DFT results

MnTi3O6 (space group P1) was studied in r2SCAN+U, where its calculated min. direct gap equals 0.77 eV.
Within RPBE, the (11$\bar{1}$) surface plane of intermetallic PdPt$_2$Ag$_{12}$Au$_{21}$ (space group P$\bar{1}$) is found to have a surface energy σ of 0.6 J/m^2.
Ba$_4$Sb$_2$O (space group P4/nmm) was studied in hybrid DFT (HSE06), where its calculated E$_{gap}$ equals 1.1 eV.
LiBiO$_2$(OH)$_2$ (space group C2/c) was studied in hybrid DFT (HSE06), where its calculated E$_{gap}$ equals 3.1 eV.
Bi2Mg4O9 (space group P-3c1) was studied in DFT (PBEsol), where its Wulff-shape surface energy Σγ_hkl A$_{hkl}$/ΣA_hkl equals 1.28 J/m^2, its fractional area of the dominant set of symmetry-equivalent faces on the Wulff polyhedron equals 35 %, its flatness of the Wulff polyhedron equals 1.07, its elongation of the Wulff polyhedron equals 1, its Wulff crystal sphericity equals 0.95 and its E$_f$ of a 5 nm nanoparticle equals -1.795 eV atom⁻¹.
Within DFT (r2SCAN), Si7C6 (space group P-4m2) is found to have a mass per unit volume of 3.07 g/cm³ and an E$_{coh}$ of 6.24 eV atom⁻¹.
Within DFT (r2SCAN), intermetallic Mo$_2$ReIr$_3$ (space group Pmma) is found to have an E$_{form}$ of -0.4 eV atom⁻¹.
Within DFT (r2SCAN), the ytterbium magnesium silicide YbMgSi (space group Pnma) is found to have an incompressibility of 58 GPa.
Within r2SCAN+U, the copper niobium oxide Cu$_3$Nb$_7$O$_{19}$ (space group R$\bar{3}$c) is found to have a calculated E$_{gap}$ of 1.3 eV.
MgPtTeO$_6$ (space group P6$_3$22) was studied in DFT (r2SCAN), where its V/N equals 12 A^3/atom.
EuMg$_{11}$Si$_{12}$O$_{36}$ (space group Pmm2) was studied in hybrid DFT (HSE06), where its calculated E$_{gap}$ equals 2.3 eV.
GdLuFe$_{15}$Si$_{15}$O$_{48}$ (space group P1) was studied in r2SCAN+U, where its E$_{form}$ equals -2.5 eV atom⁻¹.
Ag$_{23}$S$_8$Br$_8$Cl (space group Pm) was studied in r2SCANh, where its calculated SOC-corrected band gap equals 1.65 eV, its mass per unit volume equals 6.41 g/cm³ and its energy relative to competing phases equals 56 meV per atom.
Within DFT (r2SCAN), intermetallic LaNi$_2$Ga (space group Pmma) is found to have an incompressibility of 86 GPa.
The (11-23) surface of Pt2SbP7F24 (space group R3m) was studied in r2SCAN+rVV10, where its surface energy σ equals 0.1 J/m^2.
Within rev-vdW-DF2, CsXe$_{34}$I (space group P$\bar{6}$m2) is found to have an E$_{form}$ of -0.2 eV atom⁻¹.